DFT results

Calculations on IrBa [R$\bar{3}$m, no. 166] with DFT (LDA) yield a ρλ product along [001] of 57.12 10⁻¹⁶ Ω m². Calculations on SrZn2 [P4/nmm] with DFT (r2SCAN) (remark: doubtful: two programs disagree under PBEsol) yield a ρλ product along [001] of 49.60 10⁻¹⁶ Ω m². With DFT-PBEsol, we obtain for Pd$_3$Zr$_2$Si [R$\bar{3}$m, no. 166] a ρλ product along [001] of 11.69 10⁻¹⁶ Ω m². Calculations on GaZn$_2$LaMg [I$\bar{4}$m2, no. 119] with DFT (r2SCAN) yield a ρλ product along [001] of 15.02 10⁻¹⁶ Ω m². With DFT-PBEsol, we obtain for AlY$_3$N [Pm$\bar{3}$m, no. 221] ((111) plane strained biaxially by -1.6%) a ρλ product along [001] of 21.84 10⁻¹⁶ Ω m², a strain energy of 7.130 meV atom⁻¹ and an average in-plane stress (σ$_{xx}$ + σ$_{yy}$)/2 (tensile > 0) of -3.488 GPa. With DFT-PBEsol, we obtain for AuCaSi [P4/nmm, no. 129] (using the CaRhSi cell parameters) a ρλ product along [001] of 31.24 10⁻¹⁶ Ω m². With WC, we obtain for AlGa [P-6m2] a ρλ product along [001] of 4.165 10⁻¹⁶ Ω m². With DFT (r2SCAN), we obtain for CuPt$_3$Y$_2$ [R$\bar{3}$m, no. 166] a ρλ product along [001] of 9.633 10⁻¹⁶ Ω m². With DFT (r2SCAN), we obtain for Mo$_2$W [P4/mmm, no. 123] (using the TaMo$_2$ cell parameters) a ρλ product along [001] of 7.444 10⁻¹⁶ Ω m². With DFT (r2SCAN), we obtain for Au$_2$MgCaSi [I$\bar{4}$m2, no. 119] a ρλ product along [001] of 13.22 10⁻¹⁶ Ω m². With DFT-PBEsol, we obtain for InLaZn$_2$Si [I4mm, no. 107] (using the Mg$_2$LaInSi cell parameters) a ρλ product along [001] of 12.87 10⁻¹⁶ Ω m². Calculations on Zn$_2$Nb$_3$ [I4/mmm, no. 139] (using the Nb$_3$Au$_2$ cell parameters) with DFT-PBEsol yield a ρλ product along [001] of 10.91 10⁻¹⁶ Ω m². With DFT (r2SCAN), we obtain for CaScCu2Si2 [P-3m1] a ρλ product along [001] of 20.00 10⁻¹⁶ Ω m². Calculations on Zn$_2$PtMg$_3$ [P4/mmm, no. 123] with DFT (r2SCAN) yield a ρλ product along [001] of 14.74 10⁻¹⁶ Ω m². Calculations on PdScSi [P6$_3$/mmc, no. 194] (using the LaPdSi cell parameters) with DFT (r2SCAN) yield a ρλ product along [001] of 27.80 10⁻¹⁶ Ω m². Calculations on Al$_2$Zn$_2$Ca [I4/mmm, no. 139] with DFT-PBEsol yield a ρλ product along [001] of 12.07 10⁻¹⁶ Ω m².